DFT results

hybrid DFT (HSE06) gives a vacancy of Y in cubic Y2O3 in Ia-3 (charge -2, spin 1/2, on the Y site with 6 O at a mean 2.28 Å, about C1 symmetry, nucleus: Y with 6 O at 2.20 to 2.37 Å, 2.29 Å from the atom with the most spin) (remark: this charge is never the stable one; the isotropic part lacks core polarization) a principal ⁸⁹Y hyperfine value (smallest in size) of 7.26 MHz, a principal ⁸⁹Y hyperfine value (middle in size) of 7.59 MHz and a principal ⁸⁹Y hyperfine value (largest in size) of 7.89 MHz. hybrid DFT (HSE06) gives Y on Hf's site next to a vacancy of O in monoclinic HfO2 in P21/c (charge 0, spin 1/2, on the O site with 3 Hf at a mean 2.08 Å, about C1 symmetry, nucleus: Y with 6 O at 2.14 to 2.29 Å, part of the defect, 4.03 Å from the atom with the most spin) (remark: hardly checked against measurements for such a metal; the isotropic part lacks core polarization) a principal ⁸⁹Y hyperfine value (smallest in size) of -40.9 MHz, a principal ⁸⁹Y hyperfine value (middle in size) of -41.9 MHz and a principal ⁸⁹Y hyperfine value (largest in size) of -55.4 MHz.